clean tungsten (110) surface, reaction MoCl5 → MoCl5* (between the inhibitors) at a full inhibitor layer of hexanethiol (bound by HexSH → C6H13S* + ½ H2; 6.1 per nm²), less one molecule per cell,, in-plane cell area 1.48 nm² by rev-vdW-DF2//r2SCAN+rVV10 (remark: not checked against measurements; the inhibitors move aside, over an unknown barrier; the reference layer relaxed to a lower form) => reaction energy (from the separated reactants to the adsorbed products) -3.42 eV
the reaction SiF2* → SiF* + F* on Si-terminated tetragonal WSi2(112) by harmonic transition-state theory on RPBE//rev-vdW-DF2 (remark: the surface itself rearranges) => log10 of the forward rate constant in s⁻¹ (200 °C) 3.9, log10 of the forward rate constant in s⁻¹ (300 °C) 5.4, log10 of the forward rate constant in s⁻¹ (400 °C) 6.4, log10 of the backward rate constant in s⁻¹ (300 °C, per site at unit coverages) 3.8, log10 of the reaction probability per collision from the gas (300 °C) -0.4
hydroxylated (-111) surface of monoclinic ZrO2, with 4.5 bridging OH groups per nm², reaction O-H* + HfCp2Cl2 → O-Hf(C5H5)Cl2* + CpH (HfCp2Cl2 = dichlorobis(cyclopentadienyl)hafnium), in-plane cell area 1.33 nm² by r2SCAN+rVV10 (remark: this method missed its lab check on barriers; a higher saddle may lie on the way; a lower path may exist; other bonds change too) => transition-state energy (relative to the separated reactants) -0.46 eV, largest barrier from a minimum on the path itself 1.41 eV
gas-phase dissociative ionization e⁻ + SiF3(hfac) → SiF2(hfac) + F⁺ + 2 e⁻, hfac: hexafluoroacetylacetonato by ωB97M-V//ωB97X-D3(BJ) (remark: not checked against measurements) => thermochemical threshold energy at 0 K 21.89 eV
gaseous TaCl4(OH)⁻, doublet, anion of: tetrachloro(hydroxo)tantalum by ωB97X-D3(BJ) => shortest Ta-Cl distance (center to ligand) 2.352 Å, longest Ta-Cl distance (center to ligand) 2.450 Å, Ta-O distance 1.909 Å, smallest Cl-Ta-Cl angle 90 degrees, largest Cl-Ta-Cl angle 176 degrees, smallest Cl-Ta-O angle 86 degrees
reaction MoHCp(CO)3(g) + 5/2 HCHO(g) → Mo(s) + 5/2 C2H2(g) + 11/2 CO(g) + 3 H2(g) by ωB97M-V with measured sublimation enthalpies (remark: this method missed its lab check) => reaction enthalpy at 298 K 5.83 eV
2×1-reconstructed Si(001) with rebonded SB steps, otherwise H-terminated, reaction PH2* + H* → PH* + H2(g) (elimination from an adsorbed fragment; the group's H leaves with the other site's H) at two neighbouring rebonded atoms at a step's foot (Si-PH2 and Si-H), in-plane supercell area 4.73 nm² by rev-vdW-DF2//r2SCAN+rVV10 (remark: not checked against measurements; the saddle may be that of another motion) => activation barrier 2.31 eV
CH3CCH(ads) → CH2CCH(ads) + H(ads) on hexagonal MoSi2(10-11) (Si termination) by harmonic transition-state theory on RPBE//rev-vdW-DF2 => log10 of the forward rate constant in s⁻¹ (200 °C) 5.0, log10 of the forward rate constant in s⁻¹ (300 °C) 6.3, log10 of the forward rate constant in s⁻¹ (400 °C) 7.3, log10 of the backward rate constant in s⁻¹ (300 °C, per site at unit coverages) 7.4, log10 of the reaction probability per collision from the gas (300 °C) 0.0
asymmetric 48.9° grain boundary (1 -4 0)/(-10 -2 7) (Σ51) in fcc Ir by PBEsol (remark: not checked against measurements) => grain boundary energy 2.08 J/m²
gas-phase dissociation GaMe(NH3)⁺ → GaMe⁺ + NH3 by ωB97M-V//ωB97X-D3(BJ) (remark: not checked against measurements) => dissociation energy at 0 K 1.43 eV
aqueous dissociation ([Bi(H2PO4)(H2O)7]^2+ = [Bi(H2PO4)(OH)(H2O)4]^+ + 2 H2O + H^+), ligand, in any protonation state: phosphate by r2SCAN-D4/SMD//B3LYP-D4 with 12 explicit outer waters (remark: the same calculation in ωB97M-V/SMD missed its lab check; the method's mean absolute error on like measurements is 2.6 log units) => pKa at 25 °C 3.0
BN in No. 216, B vacancy, -3 charge state, excluding phonon scattering by free carriers by r2SCAN + T-matrix and Boltzmann transport (remark: this method missed its lab check on dopants that give free carriers; the defect's scattering is probably a little low; a lower structure may have been missed; this charge state may not be the stable one) => threshold defect concentration (lowering the lattice thermal conductivity at 300 K by 10%) 8.9e+18 cm⁻³, threshold defect concentration (lowering the lattice thermal conductivity at 300 K by 50%) 1.3e+20 cm⁻³
cubic Y2O3, N interstitial, Δμi = 0 for all elements, relative to the elemental phases by HSE06 (remark: a lower state may be missing; not checked against measurements) => formation energy with Fermi level in mid gap 3.91 eV, most stable charge with Fermi level in mid gap 0.00 e, formation energy with Fermi level at valence band top (charge +3) -0.86 eV, formation energy with Fermi level at valence band top (charge +2) -0.10 eV, formation energy with Fermi level at valence band top (charge 0) 3.91 eV, formation energy with Fermi level at valence band top (charge -1) 6.91 eV
P substituting for one Ni atom at a depth of 4.0 Å in Ni/Si-terminated NiSi(111), b < a < c setting by RPBE on rescaled rev-vdW-DF2 geometries (remark: the same calculation in rev-vdW-DF2 missed its lab check on pure metals) => substitution energy (P taken from gaseous PH3 minus 3/2 H2, Ni returned to ferromagnetic solid Ni) 2.65 eV
clean Mo(110) vs. amorphous TiO2 with 4.1 OH/nm², initial uptake of bis(tert-butylimido)bis(dimethylamido)molybdenum with no inhibitor, partial pressure of the precursor: 10 Pa by transition-state theory on r2SCAN+rVV10 (no better than guessing on published processes) (remark: this method missed its lab check on sticking probabilities; first steps on ideal surfaces, not a film's selectivity; one patch of a glass that a learned potential made; this approach missed its lab check on selectivity; uptake on Mo(110) may be too high) => log10 of the uptake rate on Mo(110) over that on TiO2 (150 °C) 0.0, log10 of the uptake rate on Mo(110) over that on TiO2 (250 °C) 0.0, log10 of the uptake rate on Mo(110) over that on TiO2 (350 °C) 0.1
gaseous SnCl2I⁻, singlet, anion of: dichloroiodotin by ωB97X-D3(BJ) => Sn-Cl distance (center to ligand) 2.447 Å, Sn-I distance 2.797 Å, Cl-Sn-Cl angle 96 degrees, Cl-Sn-I angle 97 degrees
interstitial O near the a-SiO2/a-InGaZnO4 interface, 3.2 Å into the amorphous InGaZnO4 from interface 2, bonded to 2 In + 1 O at charge +1, bonded to 3 In + 1 Zn at charge -2, Fermi level at the VBM of amorphous InGaZnO4, against O2 molecules by r2SCAN (remark: one site in one model; not checked against measurements) => formation energy (charge -1) 2.31 eV, formation energy (charge -2) 3.08 eV
non-crystalline In–Ga–Zn oxide with [In]:[Ga]:[Zn] = 2:3:1, O atom (bonded to 1 In and 2 Ga; 3.54 Å from the defect) at an O vacancy holding one H (charge +1; as H on metal; the missing O was bonded to 1 In and 2 Ga; nearest metals Ga at 2.0 Å, In at 2.0 Å, Ga at 2.4 Å, Ga at 3.5 Å and Zn at 3.5 Å) by r2SCAN (remark: such values missed their lab check; a learned potential made the glass) => quadrupole coupling C_Q of ¹⁷O 3.43 MHz, field-gradient asymmetry η 0.50
alpha-GaN, Fe interstitial, charge +2, spin 2, about Cs symmetry, nucleus: Fe with 3 N at 1.93 to 2.08 Å and 6 Ga at 2.31 to 2.60 Å, part of the defect and with the most spin by HSE06 (remark: transition-metal guests' couplings missed their lab check; the orbital term is left out, and may be large) => isotropic ⁵⁷Fe hyperfine coupling a -15.3 MHz, axial ⁵⁷Fe hyperfine coupling b (A∥ = a + 2b) 5.16 MHz
layered hexagonal phase of Al0.75Sc0.25N with a gallium cation fraction of 8.33%, constrained to stay flat, εxx = εyy = -3% referred to the wurtzite phase's (0001) plane, one SQS realization, Al32Sc12Ga4N48 by HSE06 on r2SCAN+rVV10 geometries (remark: this method missed its lab check) => computed band gap (counting any defect levels) 3.20 eV
gaseous FeH(CO)4, name: tetracarbonylhydridoiron by binary-encounter-Bethe (BEB) theory on Hartree-Fock orbitals with an ωB97M-V threshold (remark: not checked against measurements; its ionization threshold is unsure; Hartree-Fock's electronic state may differ from DFT's) => total electron-impact ionization cross section at 10 eV 0.0912 Å², total electron-impact ionization cross section at 12 eV 0.296 Å², total electron-impact ionization cross section at 15 eV 0.832 Å², total electron-impact ionization cross section at 20 eV 2.29 Å², total electron-impact ionization cross section at 30 eV 6.32 Å², total electron-impact ionization cross section at 50 eV 10.6 Å²
gas-phase reaction Zr(OtBu)4 + HF → ZrF(OtBu)3 + tBuOH by ωB97M-V//PBE0-D3(BJ) (remark: not checked against measurements; the saddle lies below the separated products; the reactants first form a complex; the barrier from the reactants' complex may be much higher) => activation enthalpy at 298 K (one step, from separated reactants) -49.0 kJ/mol, Gibbs energy of activation at 298 K and 1 bar (one step, from separated reactants) 5 kJ/mol, Gibbs energy of activation at 500 K and 1 bar (one step, from separated reactants) 43 kJ/mol, Gibbs energy of activation at 700 K and 1 bar (one step, from separated reactants) 81 kJ/mol
Nb3Be2 in P4/mbm, (101) top surface, current in that plane and perpendicular to [010], single crystal with fully diffuse surfaces by r2SCAN + a Boltzmann size-effect model (remark: not checked against measurements; its bulk resistivity comes from a calculation that missed its lab check) => thin-film resistivity at 295 K (5 nm thick) 55.2 μΩ cm, thin-film resistivity at 295 K (10 nm thick) 49.3 μΩ cm, thin-film resistivity at 295 K (20 nm thick) 46.6 μΩ cm
4H-SiC in No. 186, W at the C position, 4H, neutral W_C(h), relaxed off-center, W_i–V_C-like, isotropic average by HSE06 (partly with r2SCAN force constants) + T-matrix and Boltzmann transport (remark: the same calculation in r2SCAN missed its lab check; rough, as it's largely extrapolated to long waves; from a small supercell, whose images affect the defect strongly) => lattice thermal conductivity at 300 K (1e21 defects/cm³) 31.3 W/(m K)